{"formula": "Cd₂SeS", "sg": "P4̄m2, no. 115", "xc": "r²SCAN", "energy relative to the composition-weighted average of CdS and CdSe in their F4̄3m forms [meV per atom]": 5.623}
{"formula": "Cd₄SeS₃", "sg": "P4̄3m, no. 215", "xc": "PBEsol+D3", "energy relative to the composition-weighted average of CdS and CdSe in their F4̄3m forms [meV per atom]": 4.221}
{"formula": "Cd₄Se₃S", "sg": "P4̄3m, no. 215", "xc": "PET-MAD-S 1.6+D3(BJ) (machine-learned potential)", "energy relative to the composition-weighted average of CdS and CdSe in their F4̄3m forms [meV per atom]": 3.265}